crystal; symmetry; functional; result
Na2AuInCl6; P1, No. 1; r2SCAN+rVV10; "hull distance 53 meV/atom; crystal binding energy relative to isolated atoms 3.12 eV per atom; ρ_calc 3.79 g/cm^3; SOC-corrected formation energy -1.455 eV per atom"
Ba2Pt4In3Ge; P-4m2, No. 115; r²SCAN; "unsigned quadrupole coupling constant (QCC) of Ge 14.2 MHz; position of the highest-frequency peak in the germanium NQR spectrum 2.37 MHz"
KBeMnSe3; Cmcm, No. 63; HSE; calculated bandgap energy 0.0 eV
ZnIn2Se4; P3m1, No. 156; r2SCAN+rVV10; "Vzz(Zn) 7.05 ×10²¹ V/m²; electric field gradient asymmetry η at the zinc nucleus 0.00; unsigned quadrupole coupling constant (QCC) of Zn 20.8 MHz; position of the highest-frequency peak in the zinc NQR spectrum 6.24 MHz"